Computed values

crystal	space group	case	method	remark	result	experiment
Sc2AlN	P63/mmc	-	r²SCAN	-	electronic DOS in a window of about ±0.4 eV centered on the Fermi energy 0.507 states/eV per atom	-
Ca2RhIn3	R-3m	neutral Ca_Rh, 24-site supercell	r2SCAN+SOC	-	electronic DOS in a window of about ±0.4 eV centered on the Fermi energy 0.473 states/eV per atom	-
Hf4SbAs2P(11-20) surface	P-6m2	film thickness 5.6 Å	HSE	doubtful: it includes the strain energy of another functional's geometry	E_surf 1.51 J/m^2	-
Mo2CoNi2Si4(10-10) surface	P-3m1	film thickness 9.8 Å	GGA-PBEsol	-	work function φ 4.63 eV	-
MgAl2O4 spinel	Fd-3m	In_Al, site fraction 1/16	HSE	-	calculated width of the largest electronic gap close to E_F 6.490 eV; calculated energy gap between occupied and unoccupied states 6.490 eV	-
SrInP	P3m1	neutral V_Sr, 27-site supercell	DD-r2SCANH	doubtful	net spin magnetic moment per cell 2 Bohr magnetons	-
Ca2AuGa(010) surface	Amm2	film thickness 4.1 Å	GGA-PBEsol	-	E_surf 0.72 J/m^2	-
LN-type ZnSnO3	-	H_O, site fraction 1/24	HLE17	-	calculated width of the largest electronic gap close to E_F 2.355 eV; calculated energy gap between occupied and unoccupied states 0.000 eV	undoped ZnSnO3 (R3c): band gap = 3.4 eV
Bi3S4	C2/m	-	rev-vdW-DF2	-	mean atomic volume 26.2 Å³ per atom	-
CoCu8(100) surface	I4/mmm	film thickness 11.3 Å	r²SCAN	-	calculated E_gap 0.00 eV	-
1T-TaS2	-	Ru_Ta, with 11.1% ruthenium	HSE	-	electronic DOS in a window of about ±0.4 eV centered on the Fermi energy 0.315 states/eV per atom	-
Y4CS3	I4/mmm	-	DFT-LDA	-	electronic DOS in a window of about ±0.4 eV centered on the Fermi energy 0.306 states/eV per atom	-
Si4C	C2/m	neutral V_C, 30-site supercell	HSE	-	electronic DOS in a window of about ±0.4 eV centered on the Fermi energy 0.108 states/eV per atom	-
AgAuAl2O4	P-6m2	-	vdW-DF-C09	-	CBM effective mass 0.51 m_e	-
La2Ru3RhSi2P2	C2	-	SOGGA	-	E_form -1.09 eV/atom	-
AuAsO3	C2/m	F_O (2-fold site), site fraction 1/24	GGA-PBEsol	-	calculated energy gap between occupied and unoccupied states 0.000 eV	-
α-Ge3N4	-	-	GGA-PBEsol	-	calculated width of the largest electronic gap close to E_F 2.188 eV; calculated energy gap between occupied and unoccupied states 2.188 eV	-
Cs2NaFeBr6	I4/mmm	neutral V_Br, 30-site supercell	HSE	not the ground state; doubtful	calculated width of the largest electronic gap close to E_F 0.747 eV	-
Pd3Bi2S2	I213	neutral Pd_Bi, 28-site supercell	r²SCAN	-	mean radial displacement of the defect's first coordination shell (positive outward) 0.040 angstrom; maximum host-atom displacement 0.071 angstrom	-
GaSeF	Pnnm	2D sheet, 2L	rev-vdW-DF2	-	EA 5.06 eV	-
HfTiBi	Pnma	neutral Bi_Hf, 24-atom supercell, referenced to the pure elements	r2SCAN+SOC	doubtful: it includes the strain energy of another functional's geometry	ΔE_f 2.33 eV	-
In2VO5(001) surface	Cmcm	film thickness 15.4 Å	HSE	doubtful: it includes the strain energy of another functional's geometry	E_surf 0.63 J/m^2	-
NaTaOCl4	-	neutral V_Na in a sheet, 28-atom supercell, referenced to the pure elements	r²SCAN	-	ΔE_f 5.05 eV	-
Ti4VN4	I4/m	-	vdW-DF-C09	-	calculated E_gap 0.00 eV	-
Hf4C3(10-11) surface	R-3m	film thickness 11.3 Å	N12	-	electronic DOS in a window of about ±0.2 eV centered on the Fermi energy 0.674 states/eV per atom	-
W3Ge	Pm-3n	neutral Ge_W, 32-site supercell	HSE12s	-	electronic DOS in a window of about ±0.4 eV centered on the Fermi energy 0.401 states/eV per atom	-
HfTa4Nb2C7	C2/m	-	r²SCAN	-	unit cell dimension a 13.85 angstrom; cell length b 3.173 angstrom; lattice parameter c 7.783 angstrom	-
NaAlI4(100) surface	I-4	film thickness 7.1 Å	r²SCAN	-	E_surf 0.03 J/m^2	-
CsSnSb	C2/m	neutral V_Sb, 36-site supercell	r²SCAN	-	mean radial displacement of the defect's first coordination shell (positive outward) -0.432 angstrom; maximum host-atom displacement 0.577 angstrom	-
TaSiC2	Cm	Ge_Si (site 1 of 2), site fraction 1/12	OFR2	doubtful: it includes the strain energy of another functional's geometry	substitution energy 1.30 eV	-
TiNbW2N4	Amm2	-	PBEsol+DMFT	-	maximum long-time d-shell magnetic moment in the paramagnetic phase 0.070 Bohr magnetons; largest instantaneous d-electron local moment 1.576 Bohr magnetons	-
MnZnTi2O6	R3	Cd_Zn, site fraction 1/4	HSE	-	calculated width of the largest electronic gap close to E_F 3.245 eV; calculated energy gap between occupied and unoccupied states 3.245 eV; net spin magnetic moment per cell 20 Bohr magnetons; largest atomic spin magnetic moment 4.343 Bohr magnetons	-